First-principles data

Within hybrid DFT (HSE06), a Si dangling bond (backed by two Si and one Ge, a centre of the Pb family) near the interface of SiO2/Si0.5Ge0.5(001) strained to Si (0.9 Å deep in Si0.5Ge0.5, measured from interface 1) (remark: one site in one model; one charge is only metastable; this method failed its lab check on Si and SiC) is found to have a trap energy ET − EV for the +1/0 transition, with respect to the Si0.5Ge0.5 valence band of -0.37 eV.
Within HISS, a Si vacancy near the interface of coherently strained Si0.5Ge0.5 on a Si(001) substrate (2.0 Å into Si from interface 1, 4-fold Si-coordinated site) (remark: one site in one model; one charge is only metastable; a nearby site is lower; a lower state of another sort isn't counted; the same calculation in HSE06 missed its lab check) is found to have a trap energy ET − EV for the +2/+1 transition, with respect to the Si0.5Ge0.5 valence band of -0.37 eV and a trap energy ET − EV for the +1/0 transition, with respect to the Si0.5Ge0.5 valence band of -0.05 eV.